Simulation summary

| crystal | system | theory | remark | result |
|---|---|---|---|---|
| near-interfacial V_O defect with one N atom added, a-SiO₂ on a-InGaZnO₄ | 6.3 Å from interface 2 on the amorphous InGaZnO₄ side | r2SCAN | one site in one model; a metastable level in HSE06; the glass itself may hold the carrier; includes a wider rearrangement of the stack; the same calculation in HSE06 missed its lab check | transition level above valence band of amorphous InGaZnO4 (+2/+1) 1.43 eV |
| N interstitial near the amorphous Al₂O₃/amorphous InGaZnO₄ interface | 1.1 Å into the amorphous InGaZnO4 from interface 1, bonded to 1 Ga + 2 O at charge +3, bonded to 1 Al + 1 Ga + 1 O + 1 Zn at charge -1 | TASK | one site in one model; the glass itself may hold the carrier; the same calculation in HSE06 missed its lab check | transition level above valence band of amorphous InGaZnO4 (+1/0) 1.56 eV; transition level above valence band of amorphous InGaZnO4 (0/-1) 2.11 eV |